First-principles data

According to rev-vdW-DF2//r2SCAN+rVV10, the reaction O-H* + MoO2Cl2 → O-MoO2Cl* + HCl at a full inhibitor layer of pyridine (bound by pyridine → pyridine*; 2.1 per nm²) on OH-terminated amorphous SiO2 (4.1 OH nm⁻²) (cell footprint 1.45 nm²) (remark: not checked against measurements; one patch of a glass that a learned potential made; the slab has a lower form) has a saddle-point energy relative to the isolated reactants of -0.07 eV, an Ea from the adsorbed state of 0.90 eV, a reaction energy from the separated reactants to the adsorbed products of -0.10 eV and an overall energy change of reaction from isolated reactants to isolated products of 0.01 eV.
At the optB88-vdW//r2SCAN+rVV10 level, the reaction MoO2Br2 → MoO2Br2* (in which the surface's Si-N bond parts) at a full inhibitor layer of acetic acid (bound by AcOH + NH2* → C2H3O2* + NH3; 4.3 per nm²), less one molecule per cell, on a-Si3N4 surface bearing 4.3 NH2 groups and 4.3 NH groups per nm² (cell footprint 1.16 nm²) (remark: not checked against measurements; its edge-sharing tetrahedra may be unusually reactive; one patch of a glass that a learned potential made; the slab has a lower form) shows a saddle-point energy relative to the isolated reactants of -0.30 eV, an Ea from the adsorbed state of 1.01 eV, a ΔETS, inhibited minus uninhibited surface, each at its best site of -0.02 eV and a reaction energy from the separated reactants to the adsorbed products of -1.28 eV.
According to HSE06-D3(BJ)//r2SCAN+rVV10, the reaction O-H* + MoO2Br2 → O-MoO2Br* + HBr at a full inhibitor layer of aniline (bound by aniline + OH* → C6H6N* + H2O; 4.5 per nm²) on OH-terminated amorphous Al2O3 (7.2 OH nm⁻²) (cell footprint 1.11 nm²) (remark: not checked against measurements; one patch of a glass that a learned potential made; the slab has a lower form; the top may be a constrained point on the way into the layer) has a saddle-point energy relative to the isolated reactants of 1.01 eV and a ΔETS, inhibited minus uninhibited surface, each at its best site of 2.17 eV.
At the r2SCAN+rVV10 level, the reaction MoCp2H2 → C10H11Mo* + H* (by C-H scission; MoCp2H2 = bis(cyclopentadienyl)dihydridomolybdenum) at a full inhibitor layer of butanethiol (bound by BuSH → C4H9* + S* + ½ H2; 2.7 per nm²) on bare W(110) slab (cell footprint 1.48 nm²) (remark: not checked against measurements; the inhibitors move aside, over an unknown barrier; the top may be a constrained point on the way into the layer) shows a saddle-point energy relative to the isolated reactants of 0.37 eV.